formula, space group, system, theory, result
ZrAg, R-3m, -, DFT-r2SCAN, lattice constant a 3.003 Å; lattice parameter c 15.37 Å
HT-clinoenstatite MgSiO3, -, "(001) surface, 9.9 Å thick", HSE06@PBE, IP 7.55 eV
antifluorite Li2Se, Fm-3m, "(111) surface, 6.9 Å film", DFT-HSE06, computed band gap Eg 4.01 eV
Ga4Sc3AlO12, P1, -, DFT-PBEsol, average nearest-neighbor distance around Sc (CN = 4) 2.028 Å
tetragonal NbPO5, P4/nmm, "neutral O interstitial, 28 atoms/cell", DFT-PBE, computed width of the largest electronic gap close to EF 1.983 eV; computed energy separation between the highest filled and lowest empty states 1.983 eV
monoclinic HfSSe, P2/m, "sheet, 1-layer-thick film", PBE+D3(BJ), CBM depth below vacuum 5.14 eV
monoclinic Sc4InN5, C2/m, -, PET-MAD-S 1.6 (machine-learned potential), enthalpy of formation -1.76 eV per atom
ZrMoN2, P-6m2, -, DFT-r2SCAN, density of electronic states g(E) within roughly 0.4 eV on either side of the Fermi level 0.398 states/eV per atom
TaWMo2P4, Amm2, "neutral W-on-Mo antisite (site 1 of 2), 24-atom cell, from the pure elements", DFT-PBEsol, formation enthalpy 0.45 eV
CsCl-type CsBr, -, "(110) surface, 18.0 Å thick", PET-OMAD-S+D3(BJ) (machine-learned potential), γ_surf 0.31 J/m2
hexagonal Li2AgP, P63/mmc, "(0001) surface, 15.3 Å thick", DFT-PBEsol, γ_surf 0.54 J/m2
trigonal Al2SeS, P-3m1, "sheet, 2-layer slab", PBE+D3(BJ), computed minimum direct energy gap 2.544 eV
TiGe2O6, C2, "(001) surface, 17.3 Å film", DFT-PBEsol, mean NN distance 1.748 Å; height difference between the highest and lowest nuclei in the film 15.03 Å; minimum atomic pair distance r_min 1.723 Å
orthorhombic Zr2PbSi, Pmn21, -, DFT-PBE, atomic volume 21.5 A^3/atom
tetragonal TlInTe2, I4/mcm, "(100) surface, 12.6 Å film", DFT-r2SCAN, IP 5.60 eV
monoclinic MgCd2Zn3O6, Cm, "neutral O monovacancy (site 1 of 6), 36-atom cell, chemical potentials of the pure elements", DFT-PBE, formation enthalpy 2.30 eV